Compound	Symmetry	System	Functional	Remark	Result
chalcopyrite CdSnAs2	I-42d, #122	(110) in-plane biaxial strain of +1.6%	DFT-PBEsol	-	strain energy per atom 4.383 meV per atom; average of the two in-plane principal stresses (tension taken as positive) 1.544 GPa
BaMgAsBr	P4/nmm, #129	-	DFT (LDA)	doubtful	orientationally averaged electronic relative permittivity ε_r,∞ 7.422; orientationally averaged refractive index in the long-wavelength limit 2.724
2H-VTe2	-	-	r2SCAN+rVV10	doubtful: the gap is so narrow that the bands may be crossed or inverted	calculated band gap 0.04 eV
LiHfPdGa	F-43m	-	DFT-HSE06	-	calculated minimum direct energy gap 1.842 eV
Mg6NPSb2	Fm-3m	-	DD-r2SCANH	-	calculated band gap 1.39 eV
Ti6Zn2As	P-62m, #189	-	PET-OMAD-S (machine-learned potential)	-	formation energy -0.37 eV/atom
FeIr5	Cmmm, #65	uniaxially strained by -1.2% along [100]	DFT-PBEsol	-	net magnetic moment μ 0.00 μ_B/atom
NbC	P-6m2, #187	-	DFT-PBEsol	-	lowest q = 0 optical phonon frequency ν_opt (minus sign if imaginary) 504.3 cm^-1
Mg3Pt2Au	P4/mmm, #123	-	DFT-r2SCAN	-	mean atomic volume 16.1 Å³ per atom
Al6AsP3Sb2	P1	-	DFT (LDA)	doubtful: it includes the strain energy of another functional's geometry	formation energy -0.40 eV/atom
BaIrRh	Imma, #74	-	MACE-MPA-0 (machine-learned potential)	-	formation energy -0.06 eV/atom
B3As2Sb	I-4m2	-2% biaxial strain in the (001) plane	DD-RSH-CAM	-	calculated minimum direct energy gap 1.625 eV